Within r2SCANh, Cs2LiTaO4 (Pca21) is found to have a formation energy of -2.5 eV per atom.
Within r2SCAN+rVV10, RbTlGa2Te3 (C2/m) is found to have a volume of 34 Å³ per atom.
Within r2SCAN, Cu3Pd2PtO6 (Pmna) is found to have a formation energy of -0.7 eV per atom.
Within Boltzmann equation in PET-OMat, on a structure that the potential relaxed and DFT didn't, KNd2AlO5 (I4/mcm) (temperature: 300) is found to have a share of the lattice thermal conductivity that is tunnelling between modes at 300 K by the Boltzmann equation in a learned potential of 14.88 %, a share of the heat-carrying phonons' scattering that is by four-phonon collisions at 300 K by the Boltzmann equation in a learned potential of 9.3 %, a free path beyond which half of the heat is carried at 300 K by the Boltzmann equation in a learned potential of 9.3 nm, a lattice thermal conductivity along a at 300 K by the Boltzmann equation in a learned potential of 2.45 W/(m K), a lattice thermal conductivity along b at 300 K by the Boltzmann equation in a learned potential of 2.45 W/(m K) and a lattice thermal conductivity along c at 300 K by the Boltzmann equation in a learned potential of 3.19 W/(m K).
Within HSE06 with spin-orbit coupling, Tl4O3 (P21/m) is found to have a calculated band gap of 1.5 eV.
Within r2SCAN+U, V3O7 (C2/c) is found to have a bulk modulus of 83 GPa.
Cs4MgBi2 (Pbca) (temperature: 300) was studied in Boltzmann equation in PET-MAD, on a structure that the potential relaxed and DFT didn't, where its mean lattice thermal conductivity at 300 K by the Boltzmann equation in a learned potential equals 0.24 W/(m K), its lattice thermal conductivity in its best direction at 300 K by the Boltzmann equation in a learned potential equals 0.26 W/(m K), its lattice thermal conductivity in its worst direction at 300 K by the Boltzmann equation in a learned potential equals 0.21 W/(m K), its ratio of the best direction's lattice thermal conductivity to the worst's at 300 K by the Boltzmann equation in a learned potential equals 1.25, its mean lattice thermal conductivity with one isotope of each element at 300 K by the Boltzmann equation in a learned potential equals 0.24 W/(m K) and its mean width of the phonons, as a share of their frequency, at 300 K by the Boltzmann equation in a learned potential equals 7.16 %.
Within r2SCAN, BaZn3O4 (Cmc21) is found to have a bulk modulus of 107 GPa.
Within r2SCAN, Co4NiBe3GeSi (R3m) is found to have a net magnetic moment of 0.0 μB per atom.
Tl2Cd3Te4 (Pnma) was studied in r2SCAN+rVV10, where its volume equals 33 Å³ per atom.
Within r2SCAN, Hf2CN (P4/mmm) is found to have a resistivity at 300 K of 12 μΩ cm.
Rb4Hf2(O2)F10 (C2/m) was studied in r2SCAN+rVV10, where its net magnetic moment equals 0.0 μB per atom.